Simulation summary

* MnIr$_5$, (010)-oriented film, about 11 Å thick, with Pt for the outermost Ir: LDA net magnetic moment μ 0.46 μ_B/atom
* Ca$_2$Ir$_5$B$_4$ in Fmmm, neutral Ir vacancy (V$_{Ir}$) (site 3 of 3), 44-atom cell: PBEsol DOS near E$_F$ (about ±0.4 eV) 0.328 states/eV per atom
* LiCl(110) in F$\bar{4}$3m, 3.8 Å film: LDA electron affinity (EA) 2.06 eV
* MnAl$_6$ in Cmcm, substitutional Ag on the Mn site (Ag$_{Mn}$), 1 in 6: rMS-RPBEl (remark: doubtful: it includes the strain energy of another functional's geometry) substitution energy 1.52 eV
* TiNb$_3$ in Fm$\bar{3}$m, neutral Ti-on-Nb antisite defect (Ti$_{Nb}$) (next to 8 Nb), 32-atom cell, Ti-rich: r2SCAN+SOC energy of formation 0.19 eV
* Zr$_3$Pt$_4$Sb$_4$ in I$\bar{4}$2m, neutral Sb vacancy (V$_{Sb}$) (8-fold site), 33-atom cell, from the pure elements: r2SCAN energy of formation 4.69 eV
* ordered Hf$_{0.2}$Zr$_{0.8}$Se$_2$ in C2/m, 2D sheet, 2 layers: r2SCAN+D3(BJ)-ATM (remark: doubtful) electron effective mass m* 0.42 m_e
* Ca$_2$La$_2$AlGaS$_8$ in Pm: SevenNet-l3i5 (machine-learned potential) formation enthalpy -1.68 eV/atom
* CaInBr3, (010) film, about 14 Å thick: PBEsol VBM depth below vacuum 5.65 eV
* Pd$_3$ZnIn$_2$(101) in P4/mmm, 12.0 Å film: mTASK workfunction 3.77 eV
* Ir$_4$Co in R$\bar{3}$m: PET-OMat-S (machine-learned potential) average volume per atom 13.9 Å³ per atom
* Sr$_2$PdO$_3$(001) in Immm, 12.7 Å film: HSE06@PBE calculated min. direct gap 2.206 eV
* Ti$_3$Sn in Pm$\bar{3}$m: r2SCAN lattice constant a 4.157 Å, calculated density 6.065 g/cm^3, average nearest-neighbour interatomic distance 2.939 Å, Sn–neighbour distance averaged over the 12 closest atoms 2.939 Å; vs observed: Ti3Sn (P63/mmc): density 6 g/cm³
* ordered Ba$_{0.5}$Ca$_{1.5}$Ge in Pmc2$_1$: r2SCAN calculated band gap 0.53 eV
* Be$_2$Zn$_5$Hg$_3$Te$_{10}$ in Pm: HSE06 median energy of optical excitations 4.990 eV
* MgTi$_4$O$_8$ in I$\bar{4}$m2: GFN1-xTB (tight binding) DOS near E$_F$ (about ±0.4 eV) 0.829 states/eV per atom
* Cu$_2$SnTe$_3$ in Cm, substitutional As on the Sn site (As$_{Sn}$), 1 in 5: r2SCAN lattice constant a 7.480 Å, unit-cell parameter b 12.91 Å, unit-cell edge length c 4.356 Å, average distance from the impurity site to the 4 nearest atoms 2.797 Å, volumetric strain based on volume per atom -0.716 %
* Ru2B3 in P63/mmc, Hf substituting for Ru, 1 in 16: LDA DOS near E$_F$ (about ±0.4 eV) 0.246 states/eV per atom
* Ga$_2$Al$_4$N$_3$P$_3$ in P3m1, substitutional Te on the P site (Te$_{P}$) (next to 4 Ga), 1 in 12: r2SCAN lattice constant a 3.530 Å, unit-cell edge length c 17.17 Å, average distance from the impurity site to the 4 nearest atoms 2.554 Å, volumetric strain based on volume per atom 1.965 %
* Sr$_2$MgIr$_4$Ge$_3$ in P$\bar{4}$m2, substitutional Zn on the Mg site (Zn$_{Mg}$), 1 in 4: r2SCAN substitution energy 0.10 eV
* SrMg$_9$Ag$_2$ in P6/mmm, substitutional In on the Ag site (In$_{Ag}$), 1 in 12: PBEsol (remark: doubtful) substitution energy 0.02 eV
* Sc$_2$Se in P6$_3$/mmc, substitutional Ta on the Sc site (Ta$_{Sc}$), 1 in 16: r2SCAN substitution energy 1.42 eV
* Cu$_8$Si(100) in I4/mmm, 7.5 Å film: r2SCAN average nearest-neighbour interatomic distance 2.434 Å, slab thickness between the outermost nuclei 6.057 Å, shortest interatomic distance 2.416 Å
* Ge2SiC in R3m: optB88-vdW DOS near E$_F$ (about ±0.4 eV) 0.103 states/eV per atom
* Sr$_3$SeTe$_2$ in P$\bar{3}$m1, neutral Se self-interstitial (Se$_{i}$), 24-atom cell: r2SCAN calculated widest band gap in the vicinity of the Fermi level 2.224 eV, calculated occupied-unoccupied gap 2.224 eV
* URuB$_4$(010) in Cmmm, 4.7 Å film: HSE06 (remark: doubtful: it includes the strain energy of another functional's geometry) E$_{surf}$ 3.10 J/m^2
* Sr2MnO3F in P4/nmm: MACE-MPA-0 (machine-learned potential) (remark: not the ground state) elastic stiffness coefficient c$_{44}$ 33.65 GPa, Poisson's ratio (Hill) 0.303, v$_L$ (polycrystal) 5.522 km s⁻¹, polycrystalline shear wave velocity 2.933 km s⁻¹, elastic Debye temperature θ$_D$ 399.9 K
* D03 Fe3Ga in Fm-3m, Co substituting for Fe (next to 8 Fe), 1 in 24: BEEF-vdW DOS near E$_F$ (about ±0.4 eV) 0.959 states/eV per atom, spin polarisation in the vicinity of the Fermi level -48.62 %, total spin magnetic moment of the cell 51.58 Bohr magnetons, maximum spin magnetic moment on a single atom 2.437 Bohr magnetons
* Ti$_4$MnCo in P2/m: r2SCAN DOS near E$_F$ (about ±0.4 eV) 1.126 states/eV per atom
* BaNi$_2$Ge in P6$_3$/mmc, substitutional Si on the Ge site (Si$_{Ge}$), 1 in 8: PBEsol substitution energy -0.27 eV
* TiNb$_3$C$_2$P$_2$(11$\bar{2}$0) in P3m1, 8.1 Å film: PBEsol workfunction 4.03 eV
* In2GaP2Sb in Imm2, Si substituting for Ga, 1 in 5: HSE06 calculated widest band gap in the vicinity of the Fermi level 0.978 eV, calculated occupied-unoccupied gap 0.000 eV